YNbO4 [I41/amd] was studied in HSE06, of the electrons alone, at long wavelengths, where its birefringence equals 0.134 and its refractive index equals 1.891.

Within r2SCAN, of the electrons alone, at long wavelengths, ordered K2.5Na0.5OCl [Amm2] is found to have a birefringence of 0.005 and a refractive index of 1.613.